r2SCAN predicts that sigma-9 (221)[1-10] symmetric tilt grain boundary in bcc Mo containing Ti (substituting for Mo 2.7 Å from the boundary plane, one solute atom per 0.89 nm²) (remark: this method missed its lab check) has a segregation energy from a substitutional site in bulk Mo (negative if bound) of 0.08 eV.